Simulation summary

- Pca2_1 ZrO2 (101) slab in vacuum (8 cation layers), P ∥ c, 1 NH3(ads) per face, 37 Å² cell: one-shot HSE06 on r2SCAN+rVV10 orbitals and geometries (remark: not checked against measurements; it may have no barrier to the lower form; sensitive to the arrangement of H; only metastable; the k-mesh can miss a band edge) χ (bulk CBM, P⁺ surface) 1.25 eV, EA (bulk band edge, negative polar face) 2.52 eV
- 8-cation-layer unsupported (010) slab of polar Pmn2_1 HfO2, hkl relative to a 3.4 Å × 5.1 Å × 3.8 Å cell, unpassivated: HSE06 on r2SCAN+rVV10 geometries (remark: not checked against measurements; it may have no barrier to the lower form; only metastable; the k-mesh can miss a band edge) electron affinity E_vac − E_C (bulk E_C, avg. of both faces) 3.21 eV
- free-standing (111) slab of monoclinic (P21/c) Hf0.5Zr0.5O2 with 5 cation layers, interleaved Hf and Zr planes, top and bottom surfaces each with 5 H2O adsorbed per 49 Å² cell: r2SCAN+rVV10 (remark: not checked against measurements; some molecules are loosely bound and turn easily; sensitive to the arrangement of H; the k-mesh can miss a band edge) χ (from bulk CBM, face with higher E_vac) 1.21 eV, electron affinity measured from the bulk E_C to the lower of the two surface vacuum levels 1.12 eV
- freestanding anatase (I41/amd) TiO2 (001) slab with 4 cation layers, clean surface: one-shot HSE06 on r2SCAN+rVV10 orbitals and geometries (remark: not checked against measurements; one-shot gaps come out too wide in this compound; the k-mesh can miss a band edge) χ (mean of both faces) 3.58 eV, theoretical bandgap energy (counting any surface states) 3.92 eV